Simulation summary

The reaction Al-O + H2S → Al-SH + H-O of one molecule with one Al-O bond in a-Al2O3 (at the saddle point of the reaction at a single typical 1.75 Å bond, target Al 4-fold coordinated by O, leaving O 3-fold by Al at 123° and 132° to the bond) was studied in r2SCAN+rVV10 (remark: a learned potential made the glass; other bonds change too; the attacked bond doesn't fully break), where its partial charge of the attacked aluminum from Bader analysis equals 2.48 e, its net Bader charge on the departing O equals -1.55 e, its Bader charge on the S atom of the molecule equals -0.69 e and its transferred-H Bader charge equals 0.58 e.